DFT results

We ran ωB97X-D3(BJ) on an intermediate in the gas-phase ligand-exchange reaction RhCl(CO)₂ + GeH₄ → RhH(CO)₂ + GeH₃Cl (singlet, whose only reacting bonds are the old Rh-Cl and the new Rh-H) and found that its germanium–chlorine distance for the bond that the reaction forms is 4.48 Å and its Mayer bond order of the Ge–Cl bond formed in the reaction is 0.04.